rev-vdW-DF2 run on solid Ta(acac)(OMe)4, molecular crystal, space group Pbca, Z = 8 finished: mean Ta-O bond length = 1.992 Å, shortest intermolecular C-H contact = 2.63 Å, shortest intermolecular H-H contact = 2.13 Å, shortest intermolecular O-H contact = 2.53 Å, shortest intermolecular Ta-C contact = 4.21 Å
RPBE//rev-vdW-DF2 run on dissociation of adsorbed MoF₆ into adsorbed MoF₅ and F on B-precovered Mo(110) (23.2 B atoms per nm²), lateral cell area: 1.12 nm² (remark: only an estimate, as no saddle converged) finished: energy of the transition state relative to the gas-phase reactant = -0.20 eV
DD-PBE0 run on Cl interstitial in low-density amorphous InGaZnO₄ (4.75 g/cm³), mean over sites, EF = E_CBM, vs. ½Cl₂ (remark: a learned potential made the glass; not checked against measurements) finished: formation energy (charge -1) = -2.53 eV
GGA-PBEsol run on Y-doped m-Hf₀.₅Zr₀.₅O₂ (P21/c), 12.5 cat% Y, with 3.12% compensating O vacancies, cell and ions relaxed to zero stress, single Hf₁₄Zr₁₄Y₄O₆₂ SQS cell (remark: not checked against measurements) finished: energy relative to the polar Pca21 phase = -29.1 meV per formula unit
HSE run on alpha-quartz SiO2 (space group P3221), C on Si's site next to Sn on Si's site, charge +1, spin 1/2, about C1 symmetry, nucleus: C with 3 O at 1.26 to 1.29 Å, part of the defect, 2.53 Å from the atom with the most spin finished: isotropic ¹³C hyperfine coupling a = 0.08 MHz, axial ¹³C hyperfine coupling b (A∥ = a + 2b) = 1.00 MHz, net spin on the atom (in its Voronoi cell) = -0.001 electrons
PBEsol on r2SCAN+rVV10 geometries run on Pca2_1 HfO₂ (001) slab in vacuum (6 cation layers), polar axis c, 1×2 cell, with 2 × (OH⁻ added on the positive face and H⁺ added on the negative face), doped with 1 N for O and 1 F for O per 52 Å² cell, dopants in the outermost cation layer at the polarization's positive face (remark: the same calculation in r2SCAN+rVV10 missed its lab check; includes a lasting rearrangement of the host) finished: segregation energy from the film's middle (negative if favorable) = -1.070 eV per N
LAK on r2SCAN geometries run on amorphous In-Ga-Zn-O (In:Ga:Zn = 2:1:1), Zn atom (bonded to 4 O; 3.56 Å from the defect) at an O vacancy (charge +2; the missing O was bonded to 2 In and 2 Ga; nearest metals In at 2.2 Å, In at 2.5 Å, Ga at 2.5 Å, Ga at 2.6 Å and In at 3.0 Å) (remark: such values missed their lab check; a learned potential made the glass; includes a lasting rearrangement of the glass) finished: quadrupole coupling C_Q of ⁶⁷Zn = 14.5 MHz
PBE0-D3(BJ) run on gaseous ZnMe(CF3) finished: dipole moment = 2.93 D, HOMO energy = -8.06 eV, theoretical HOMO-LUMO gap = 7.40 eV, zero-point energy = 127.9 kJ/mol, standard entropy at 298 K = 362 J/(mol K), harmonic wavenumber of the strongest infrared band = 1073 cm-1
r2SCAN + Landauer transport run on substitutional P on the Ru site at the Σ5(310)[001] symmetric tilt grain boundary of CsCl-type RuAl, segregant areal density 3.55 nm^-2 (remark: this method missed its lab check on pure metals' clean boundaries; the solute changed the boundary's structure; may not be converged) finished: specific resistance added to the clean boundary's = -0.12 fΩ m², specific resistance = 2.27 fΩ m², mean electron reflection probability = 74.8 %, Landauer conductance per area = 0.3296 ×10¹⁵ S/m²
LAK run on B1 scandium monoantimonide, r2SCAN-optimized geometry (remark: without dispersion, so weakly bound layers or chains may lie too far apart) finished: product ρλ of resistivity and mean free path (constant mean free path) = 47.3 ×10⁻¹⁶ Ω m²
r2SCAN+rVV10 run on layered hexagonal polymorph of Al₀.₇₅Sc₀.₂₅N (kept unbuckled) with calcium on 12.5% of the metal sites and 4.17% of the nitrogen sites vacant for charge balance, cell and ions relaxed to zero stress, single Al₃₀Sc₁₂Ca₆N₄₆ SQS cell (remark: not checked against measurements; an electronic state is unsure) finished: energy relative to the wurtzite phase = 84.2 meV per formula unit
transition-state theory on ωB97M(2)//PBE0-D3(BJ) run on the gas-phase reaction W(OiPr)6 → WH(OiPr)5 + Me2CO (remark: not checked against measurements) finished: log10 of the high-pressure rate constant in s⁻¹ (200 °C) = -10.4, log10 of the high-pressure rate constant in s⁻¹ (300 °C) = -6.1, log10 of the high-pressure rate constant in s⁻¹ (400 °C) = -3.1
r2SCAN-D4//ωB97X-D3(BJ) run on gas-phase dissociative ionization e⁻ + MoCp(NH2)2 → MoCp(NH2) + NH2⁺ + 2 e⁻ (remark: not checked against measurements; a ground state's spin is unsure) finished: thermochemical threshold energy at 0 K = 14.23 eV
r2SCAN with spin–orbit coupling run on Cr3Si-type V₃As, r2SCAN-optimized geometry finished: product ρλ of resistivity and mean free path (constant mean free path) = 24.6 ×10⁻¹⁶ Ω m²
scalar-relativistic LDA run on isolated neutral Sn–Sb atom pair, lowest potential curve found, separated-atom asymptote set to zero (remark: not checked against measurements) finished: interaction energy (2.4 Å apart) = -3.202 eV
HSE06 on r2SCAN+rVV10 geometries run on lutetium and tantalum co-doped HfO₂, antipolar orthorhombic phase (Pbca), at 12.5% and 12.5% of cation sites, respectively, cell and ions relaxed to zero stress, single Hf₂₄Lu₄Ta₄O₆₄ SQS cell (remark: not checked against measurements) finished: highest filled level relative to the polar Pca21 phase's (aligned at the anions) = -0.06 eV, lowest empty level relative to the polar Pca21 phase's (aligned at the anions) = -0.14 eV